Within PBEsol, epsilon-Fe (+1.5% equibiaxial strain in (11-20), other strain components zero) is found to have a lowest q = 0 optical phonon frequency ν_opt (minus sign if imaginary) of 232.8 cm^-1.